Computed values

crystal, case, theory, remark, "E_pot − E_pot(slab at rest, projectile at ∞) [eV]"
monolayer of WS2, "one impact of a neutral 15 eV Ar atom, incident along the normal, aimed at a point 0.1 Å from the middle of the widest gap between the top atoms, on a line that passes 1.73 Å from S at the top and 1.87 Å from S at the top, slab at 0 K, at the moment of the greatest force on the projectile", RPBE on r2SCAN geometries, "not checked against measurements; one trajectory, not a mean", 9.09
pristine Cu(111), "one impact of a neutral 50 eV Ar atom, incidence angle 30° from the surface normal, impact parameters 0.53 and 1.92 Å to two top-layer Cu atoms, slab at 0 K, at peak force on the projectile", DFT-r2SCAN, "not checked against measurements; one trajectory, not a mean", 28.42